First-principles data

crystal  system  functional  remark  activation barrier relative to the adsorbed reactant [eV]
SiF3(ads) → SiF2(ads) + F(ads) on the Mo(110) surface  -  r²SCAN+rVV10//rev-vdW-DF2  the same calculation in rev-vdW-DF2 missed its lab check  0.63
reaction RuCp2* → Ru(Cp)* + (Cp)* on Ru(0001) precovered with 10.1 O per nm²  A = 1.59 nm²  RPBE//rev-vdW-DF2  includes a transfer of charge that depends on the cell, and is probably overstated; DFT didn't follow the whole path  2.86